DFT results

compound	space group	case	method	remark	result
TiCoSi	No. 189	-	PBEsol+DMFT	-	maximum long-time d-shell magnetic moment in the paramagnetic phase 0.158 μB; largest instantaneous d-shell moment m_inst 1.609 μB
Fe5C2	C2/c	(001) surface, 4.9 Å film	PBEsol+DMFT	-	maximum long-time d-shell magnetic moment in the paramagnetic phase 2.327 μB; largest instantaneous d-shell moment m_inst 2.645 μB
Ti₂V₂AlN₃	No. 194	substitutional sulfur impurity at the nitrogen site (S_N) (next to 6 Ti), 16.7% S substitution	PBEsol+DMFT	-	maximum long-time d-shell magnetic moment in the paramagnetic phase 0.458 μB; largest instantaneous d-shell moment m_inst 1.920 μB
MnPt6Zn5	Cmmm	(010) surface, 6.0 Å film	PBEsol+DMFT	not the ground state	maximum long-time d-shell magnetic moment in the paramagnetic phase 3.850 μB; largest instantaneous d-shell moment m_inst 3.958 μB
NbCrS5	P21/m	sheet, 1 layer	PBEsol+DMFT	-	maximum long-time d-shell magnetic moment in the paramagnetic phase 2.804 μB; largest instantaneous d-shell moment m_inst 3.107 μB
(001) Pd₈InGa₂ surface	No. 71	d_slab = 6.1 Å	PBEsol+DMFT	-	maximum long-time d-shell magnetic moment in the paramagnetic phase 0.022 μB; largest instantaneous d-shell moment m_inst 0.670 μB
(001) FeAl surface	No. 74	d_slab = 4.1 Å	PBEsol+DMFT	-	maximum long-time d-shell magnetic moment in the paramagnetic phase 1.909 μB; largest instantaneous d-shell moment m_inst 2.355 μB
Hf₂VN₃	No. 164	-	PBEsol+DMFT	-	maximum long-time d-shell magnetic moment in the paramagnetic phase 1.745 μB; largest instantaneous d-shell moment m_inst 2.315 μB
(112̄0) Co₃Al₄ surface	No. 160	d_slab = 4.1 Å	PBEsol+DMFT	-	maximum long-time d-shell magnetic moment in the paramagnetic phase 1.144 μB; largest instantaneous d-shell moment m_inst 1.680 μB; quasiparticle mass renormalisation 2.992
(110) Hf₂VPt surface	No. 123	d_slab = 9.2 Å	PBEsol+DMFT	-	maximum long-time d-shell magnetic moment in the paramagnetic phase 2.200 μB; largest instantaneous d-shell moment m_inst 2.739 μB
FeRu₃Co₂Ni₂	No. 42	-	PBEsol+DMFT	-	maximum long-time d-shell magnetic moment in the paramagnetic phase 1.864 μB; largest instantaneous d-shell moment m_inst 2.420 μB
CoNi₃	No. 187	-	PBEsol+DMFT	-	maximum long-time d-shell magnetic moment in the paramagnetic phase 0.966 μB; largest instantaneous d-shell moment m_inst 1.664 μB; quasiparticle mass renormalisation 2.292
TiSn₂S₆	-	freestanding sheet	PBEsol+DMFT	-	maximum long-time d-shell magnetic moment in the paramagnetic phase 0.035 μB; largest instantaneous d-shell moment m_inst 1.337 μB
Fe13Si3	Pm-3m	neutral Fe vacancy (site 2 of 4), 32-atom cell	PBEsol+DMFT	-	maximum long-time d-shell magnetic moment in the paramagnetic phase 2.193 μB; largest instantaneous d-shell moment m_inst 2.507 μB
Ca₂VO₃	No. 12	substitutional zirconium impurity at the vanadium site (Zr_V), 1/8 substitution	PBEsol+DMFT	-	maximum long-time d-shell magnetic moment in the paramagnetic phase 2.915 μB; largest instantaneous d-shell moment m_inst 2.990 μB
(010) FeCo₃Pt surface	No. 11	d_slab = 5.4 Å	PBEsol+DMFT	-	maximum long-time d-shell magnetic moment in the paramagnetic phase 2.812 μB; largest instantaneous d-shell moment m_inst 2.954 μB
CsCl-type LiPb	-	substitutional nickel impurity at the lithium site (Ni_Li), 12.5% Ni substitution	PBEsol+DMFT	-	maximum long-time d-shell magnetic moment in the paramagnetic phase 0.075 μB; largest instantaneous d-shell moment m_inst 0.953 μB
ZnBi₂MnO₆	No. 146	neutral oxygen interstitial (Oᵢ), supercell of 30 atoms	PBEsol+DMFT	-	maximum long-time d-shell magnetic moment in the paramagnetic phase 2.923 μB; largest instantaneous d-shell moment m_inst 3.120 μB
W2As3	C2/m	Ni substituting for W (6-fold site), 1 in 12	PBEsol+DMFT	-	maximum long-time d-shell magnetic moment in the paramagnetic phase 0.107 μB; largest instantaneous d-shell moment m_inst 1.021 μB
Cu3Au-type CrPt₃	-	substitutional tin impurity at the platinum site (Sn_Pt), 1/24 substitution	PBEsol+DMFT	-	maximum long-time d-shell magnetic moment in the paramagnetic phase 3.463 μB; largest instantaneous d-shell moment m_inst 3.717 μB
(110) LiMgPdSn-type TiFeCoSn surface	-	d_slab = 6.3 Å	PBEsol+DMFT	-	maximum long-time d-shell magnetic moment in the paramagnetic phase 1.909 μB; largest instantaneous d-shell moment m_inst 2.373 μB; quasiparticle mass renormalisation 3.041
PtNi₂Ge₄	No. 166	-	PBEsol+DMFT	-	maximum long-time d-shell magnetic moment in the paramagnetic phase 0.035 μB; largest instantaneous d-shell moment m_inst 0.986 μB; quasiparticle mass renormalisation 1.087
NbO2	Pnma	-	PBEsol+DMFT	-	maximum long-time d-shell magnetic moment in the paramagnetic phase 0.215 μB; largest instantaneous d-shell moment m_inst 1.433 μB; quasiparticle mass renormalisation 1.195
Mo3VSe7Te	P3m1	Sb substituting for Se (site 7 of 7), 3.57% Sb	PBEsol+DMFT	-	maximum long-time d-shell magnetic moment in the paramagnetic phase 0.705 μB; largest instantaneous d-shell moment m_inst 1.924 μB